Crystal	Case	Functional	Remark	Quadrupole coupling C_Q of ⁷¹Ga [MHz]	Field-gradient asymmetry η
low-density amorphous InGaZnO4 (5.24 g/cm³)	Ga atom (with a share of the trapped electrons; neighbours O at 1.90, 1.92 and 1.95 Å; nearest metal Zn at 2.55 Å; 1.58 Å from the defect) at an O vacancy (charge 0; the missing O was bonded to 1 Ga and 2 Zn; nearest metals Ga at 1.6 Å, Zn at 1.7 Å, Zn at 2.1 Å, Zn at 2.9 Å and Ga at 3.0 Å)	HSE06 on r²SCAN geometries	such values missed their lab check; a learned potential made the glass; includes a lasting rearrangement of the glass; the sign means little, as η is near 1	-15.8	0.95